## monoclinic lanthanum disilicate (space group P2_1/c, no. 14), p-type transport
r²SCAN+SOC results
Seebeck coefficient (1e+18 cm⁻³ doping, 900 K): 847 μV K⁻¹
Seebeck coefficient (1e+19 cm⁻³ doping, 900 K): 649 μV K⁻¹
Seebeck coefficient (1e+20 cm⁻³ doping, 900 K): 451 μV K⁻¹
Seebeck coefficient (1e+21 cm⁻³ doping, 900 K): 259 μV K⁻¹

## hexagonal LuIr3B2 (space group P6/mmm, no. 191), mobile electrons
r²SCAN+SOC results
remark: The undoped crystal's own electrons and holes change the coefficient by 10 μV/K or more up to 10²¹ per cm³ at 300 K, up to 10²¹ at 600 K and up to 10²¹ at 900 K, and the second set's often at heavier doping and lower temperature too. Those values hang on the overlap, and on giving electrons and holes the same relaxation time. r2SCAN can close a real gap
Seebeck coefficient (1e+18 cm⁻³ doping, 900 K): -29 μV K⁻¹
Seebeck coefficient (1e+19 cm⁻³ doping, 900 K): -29 μV K⁻¹
Seebeck coefficient (1e+20 cm⁻³ doping, 900 K): -29 μV K⁻¹
Seebeck coefficient (1e+21 cm⁻³ doping, 900 K): -29 μV K⁻¹

## tetragonal Ba2WS5 (space group I4mm, no. 107), mobile electrons
r²SCAN+SOC results
remark: The undoped crystal's own electrons and holes change the coefficient by 10 μV/K or more up to 10¹⁸ per cm³ at 600 K and up to 10¹⁹ at 900 K, and the second set's often at heavier doping and lower temperature too. Those values hang on the gap, and on giving electrons and holes the same relaxation time. r2SCAN usually makes a gap too narrow. HSE06 gives these bands a gap of 1.20 eV
Seebeck coefficient (1e+18 cm⁻³ doping, 900 K): -91 μV K⁻¹
Seebeck coefficient (1e+19 cm⁻³ doping, 900 K): -391 μV K⁻¹
Seebeck coefficient (1e+20 cm⁻³ doping, 900 K): -261 μV K⁻¹
Seebeck coefficient (1e+21 cm⁻³ doping, 900 K): -100 μV K⁻¹

## CaBiCuS3 (space group P21/m), holes
r²SCAN+SOC results
remark: The undoped crystal's own electrons and holes change the coefficient by 10 μV/K or more up to 10¹⁹ per cm³ at 600 K and up to 10²⁰ at 900 K, and the second set's often at heavier doping and lower temperature too. Those values, of which some even have their sign reversed, hang on the gap, and on giving electrons and holes the same relaxation time. r2SCAN usually makes a gap too narrow. HSE06 gives these bands a gap of 1.22 eV
Seebeck coefficient (1e+18 cm⁻³ doping, 900 K): -60 μV K⁻¹
Seebeck coefficient (1e+19 cm⁻³ doping, 900 K): 103 μV K⁻¹
Seebeck coefficient (1e+20 cm⁻³ doping, 900 K): 285 μV K⁻¹
Seebeck coefficient (1e+21 cm⁻³ doping, 900 K): 96 μV K⁻¹

## trigonal indium tellurate (space group P321, no. 150), p-type transport
r²SCAN+SOC results
remark: The holes are so heavy that they may hop rather than move in bands, which the calculation assumes
Seebeck coefficient (1e+18 cm⁻³ doping, 900 K): 871 μV K⁻¹
Seebeck coefficient (1e+19 cm⁻³ doping, 900 K): 672 μV K⁻¹
Seebeck coefficient (1e+20 cm⁻³ doping, 900 K): 474 μV K⁻¹
Seebeck coefficient (1e+21 cm⁻³ doping, 900 K): 275 μV K⁻¹

## cubic silicon dicarbodiimide (space group Pn-3m, no. 224), p-type transport
HSE06+SOC results
Seebeck coefficient (1e+18 cm⁻³ doping, 900 K): 802 μV K⁻¹
Seebeck coefficient (1e+19 cm⁻³ doping, 900 K): 603 μV K⁻¹
Seebeck coefficient (1e+20 cm⁻³ doping, 900 K): 405 μV K⁻¹
Seebeck coefficient (1e+21 cm⁻³ doping, 900 K): 206 μV K⁻¹

## monoclinic Cu2CdSnSe3S (space group Cm, no. 8), mobile electrons
r²SCAN+SOC results
remark: The undoped crystal's own electrons and holes change the coefficient by 10 μV/K or more up to 10¹⁸ per cm³ at 300 K, up to 10¹⁹ at 600 K and up to 10¹⁹ at 900 K, and the second set's often at heavier doping and lower temperature too. Those values hang on the gap, and on giving electrons and holes the same relaxation time. r2SCAN usually makes a gap too narrow. HSE06 gives these bands a gap of 0.71 eV
Seebeck coefficient (1e+18 cm⁻³ doping, 900 K): -58 μV K⁻¹
Seebeck coefficient (1e+19 cm⁻³ doping, 900 K): -83 μV K⁻¹
Seebeck coefficient (1e+20 cm⁻³ doping, 900 K): -102 μV K⁻¹

## trigonal LuCuS2 (space group P3m1, no. 156), p-type transport
r²SCAN+SOC results
Seebeck coefficient (1e+18 cm⁻³ doping, 900 K): 720 μV K⁻¹
Seebeck coefficient (1e+19 cm⁻³ doping, 900 K): 522 μV K⁻¹
Seebeck coefficient (1e+20 cm⁻³ doping, 900 K): 329 μV K⁻¹
Seebeck coefficient (1e+21 cm⁻³ doping, 900 K): 160 μV K⁻¹

## rhombohedral germanium selenide (space group R-3m, no. 166), mobile electrons
HSE06+SOC results
Seebeck coefficient (1e+18 cm⁻³ doping, 900 K): -96 μV K⁻¹
Seebeck coefficient (1e+19 cm⁻³ doping, 900 K): -127 μV K⁻¹
Seebeck coefficient (1e+20 cm⁻³ doping, 900 K): -226 μV K⁻¹
Seebeck coefficient (1e+21 cm⁻³ doping, 900 K): -107 μV K⁻¹

## hexagonal CsLi(NH2)2 (space group P6_222, no. 180), mobile electrons
r²SCAN+SOC results
Seebeck coefficient (1e+18 cm⁻³ doping, 900 K): -542 μV K⁻¹
Seebeck coefficient (1e+19 cm⁻³ doping, 900 K): -345 μV K⁻¹
Seebeck coefficient (1e+20 cm⁻³ doping, 900 K): -163 μV K⁻¹

## orthorhombic BaZnTe2O7 (space group Ama2, no. 40), p-type transport
r²SCAN+SOC results
Seebeck coefficient (1e+18 cm⁻³ doping, 900 K): 756 μV K⁻¹
Seebeck coefficient (1e+19 cm⁻³ doping, 900 K): 558 μV K⁻¹
Seebeck coefficient (1e+20 cm⁻³ doping, 900 K): 360 μV K⁻¹
Seebeck coefficient (1e+21 cm⁻³ doping, 900 K): 163 μV K⁻¹

## monoclinic CuTaO3 (space group C2/m, no. 12), p-type transport
r²SCAN+SOC results
remark: The undoped crystal's own electrons and holes change the coefficient by 10 μV/K or more up to 10¹⁸ per cm³ at 900 K, and the second set's often at heavier doping and lower temperature too. Those values hang on the gap, and on giving electrons and holes the same relaxation time. r2SCAN usually makes a gap too narrow. HSE06 gives these bands a gap of 2.84 eV; The holes are so heavy that they may hop rather than move in bands, which the calculation assumes
Seebeck coefficient (1e+18 cm⁻³ doping, 900 K): 830 μV K⁻¹
Seebeck coefficient (1e+19 cm⁻³ doping, 900 K): 651 μV K⁻¹
Seebeck coefficient (1e+20 cm⁻³ doping, 900 K): 452 μV K⁻¹
Seebeck coefficient (1e+21 cm⁻³ doping, 900 K): 251 μV K⁻¹

## tetragonal Sr2TeF2 (space group I4/mmm, no. 139), mobile electrons
HSE06+SOC results
Seebeck coefficient (1e+18 cm⁻³ doping, 900 K): -710 μV K⁻¹
Seebeck coefficient (1e+19 cm⁻³ doping, 900 K): -511 μV K⁻¹
Seebeck coefficient (1e+20 cm⁻³ doping, 900 K): -314 μV K⁻¹
Seebeck coefficient (1e+21 cm⁻³ doping, 900 K): -125 μV K⁻¹

## Ca3C3Se (space group P-6m2), holes
r²SCAN+SOC results
Seebeck coefficient (1e+18 cm⁻³ doping, 900 K): 665 μV K⁻¹
Seebeck coefficient (1e+19 cm⁻³ doping, 900 K): 470 μV K⁻¹
Seebeck coefficient (1e+20 cm⁻³ doping, 900 K): 277 μV K⁻¹
Seebeck coefficient (1e+21 cm⁻³ doping, 900 K): 113 μV K⁻¹

## rhombohedral RbLuS2 (space group R-3m, no. 166), p-type transport
r²SCAN+SOC results
Seebeck coefficient (1e+18 cm⁻³ doping, 900 K): 698 μV K⁻¹
Seebeck coefficient (1e+19 cm⁻³ doping, 900 K): 500 μV K⁻¹
Seebeck coefficient (1e+20 cm⁻³ doping, 900 K): 306 μV K⁻¹
Seebeck coefficient (1e+21 cm⁻³ doping, 900 K): 138 μV K⁻¹

## monoclinic Ag2Ga2Te3Se (space group C2, no. 5), mobile electrons
r²SCAN+SOC results
remark: The undoped crystal's own electrons and holes change the coefficient by 10 μV/K or more up to 10¹⁸ per cm³ at 900 K, and the second set's often at heavier doping and lower temperature too. Those values hang on the gap, and on giving electrons and holes the same relaxation time. r2SCAN usually makes a gap too narrow. HSE06 gives these bands a gap of 1.11 eV
Seebeck coefficient (1e+18 cm⁻³ doping, 900 K): -329 μV K⁻¹
Seebeck coefficient (1e+19 cm⁻³ doping, 900 K): -173 μV K⁻¹
Seebeck coefficient (1e+20 cm⁻³ doping, 900 K): -98 μV K⁻¹

## ilmenite-type cadmium titanate, p-type transport
HSE06+SOC results
Seebeck coefficient (1e+18 cm⁻³ doping, 900 K): 869 μV K⁻¹
Seebeck coefficient (1e+19 cm⁻³ doping, 900 K): 670 μV K⁻¹
Seebeck coefficient (1e+20 cm⁻³ doping, 900 K): 472 μV K⁻¹
Seebeck coefficient (1e+21 cm⁻³ doping, 900 K): 274 μV K⁻¹

## SrAg2MgF6 (space group P21/c), holes
HSE06+SOC results
remark: The holes are so heavy that they may hop rather than move in bands, which the calculation assumes
Seebeck coefficient (1e+18 cm⁻³ doping, 900 K): 854 μV K⁻¹
Seebeck coefficient (1e+19 cm⁻³ doping, 900 K): 656 μV K⁻¹
Seebeck coefficient (1e+20 cm⁻³ doping, 900 K): 457 μV K⁻¹
Seebeck coefficient (1e+21 cm⁻³ doping, 900 K): 257 μV K⁻¹

## rhombohedral BiSiSe3 (space group R-3, no. 148), p-type transport
HSE06+SOC results
Seebeck coefficient (1e+18 cm⁻³ doping, 900 K): 387 μV K⁻¹
Seebeck coefficient (1e+19 cm⁻³ doping, 900 K): 374 μV K⁻¹
Seebeck coefficient (1e+20 cm⁻³ doping, 900 K): 196 μV K⁻¹
Seebeck coefficient (1e+21 cm⁻³ doping, 900 K): 76 μV K⁻¹

## monoclinic Sr2In2O5 (space group C2/m, no. 12), mobile electrons
r²SCAN+SOC results
Seebeck coefficient (1e+18 cm⁻³ doping, 900 K): -482 μV K⁻¹
Seebeck coefficient (1e+19 cm⁻³ doping, 900 K): -287 μV K⁻¹
Seebeck coefficient (1e+20 cm⁻³ doping, 900 K): -118 μV K⁻¹

## orthorhombic Sr2NbO3N (space group Cmcm, no. 63), p-type transport
r²SCAN+SOC results
remark: The undoped crystal's own electrons and holes change the coefficient by 10 μV/K or more up to 10¹⁸ per cm³ at 900 K, and the second set's often at heavier doping and lower temperature too. Those values hang on the gap, and on giving electrons and holes the same relaxation time. r2SCAN usually makes a gap too narrow. HSE06 gives these bands a gap of 1.52 eV
Seebeck coefficient (1e+18 cm⁻³ doping, 900 K): 455 μV K⁻¹
Seebeck coefficient (1e+19 cm⁻³ doping, 900 K): 424 μV K⁻¹
Seebeck coefficient (1e+20 cm⁻³ doping, 900 K): 229 μV K⁻¹
Seebeck coefficient (1e+21 cm⁻³ doping, 900 K): 63 μV K⁻¹

## spinel zirconium(IV) nitride, p-type transport
HSE06+SOC results
Seebeck coefficient (1e+18 cm⁻³ doping, 900 K): 773 μV K⁻¹
Seebeck coefficient (1e+19 cm⁻³ doping, 900 K): 575 μV K⁻¹
Seebeck coefficient (1e+20 cm⁻³ doping, 900 K): 378 μV K⁻¹
Seebeck coefficient (1e+21 cm⁻³ doping, 900 K): 191 μV K⁻¹

## monoclinic potassium diuranate (space group P2_1/c, no. 14), p-type transport
HSE06+SOC results
Seebeck coefficient (1e+18 cm⁻³ doping, 900 K): 763 μV K⁻¹
Seebeck coefficient (1e+19 cm⁻³ doping, 900 K): 565 μV K⁻¹
Seebeck coefficient (1e+20 cm⁻³ doping, 900 K): 367 μV K⁻¹
Seebeck coefficient (1e+21 cm⁻³ doping, 900 K): 171 μV K⁻¹

## monoclinic Ag2HgSnSeS3 (space group Cm, no. 8), p-type transport
r²SCAN+SOC results
remark: The undoped crystal's own electrons and holes change the coefficient by 10 μV/K or more up to 10¹⁸ per cm³ at 300 K, up to 10¹⁹ at 600 K and up to 10²⁰ at 900 K, and the second set's often at heavier doping and lower temperature too. Those values, of which some even have their sign reversed, hang on the gap, and on giving electrons and holes the same relaxation time. r2SCAN usually makes a gap too narrow. HSE06 gives these bands a gap of 0.83 eV
Seebeck coefficient (1e+18 cm⁻³ doping, 900 K): -92 μV K⁻¹
Seebeck coefficient (1e+19 cm⁻³ doping, 900 K): -6 μV K⁻¹
Seebeck coefficient (1e+20 cm⁻³ doping, 900 K): 304 μV K⁻¹
Seebeck coefficient (1e+21 cm⁻³ doping, 900 K): 170 μV K⁻¹